Simulation summary

Compound	System	Functional	Remark	log10 of the uptake rate ratio, surface-oxidized Mo versus SiO2, 150 °C
a-MoO3 vs. a-SiO2 substrate pair (the former modeling Mo native oxide with 4.1 OH/nm², the latter with 4.1 OH/nm²)	initial uptake of tricarbonyl(trimethylenemethane)ruthenium after the inhibitor acetic acid (100 Pa; a layer with a one-molecule gap in each cell wherever it stays), P_prec = 10 Pa	transition-state theory on HSE06-D3(BJ)//r²SCAN+rVV10 (no better than guessing on published processes)	r2SCAN+rVV10 missed its lab check on sticking probabilities; first steps on ideal surfaces, not a film's selectivity; one patch of a glass that a learned potential made; the reference surface relaxed to a lower form; the slab has a lower form; this approach missed its lab check on selectivity; uptake on oxidised Mo is rough	4.2